Calculated properties

diffusion of the interstitial C along the Σ3 (111)[1-10] symmetric tilt grain boundary in CsCl-type RhAl by r2SCAN (remark: not checked against measurements) -> ΔE_seg (reference: same defect in bulk RhAl, negative = segregation favored) -2.16 eV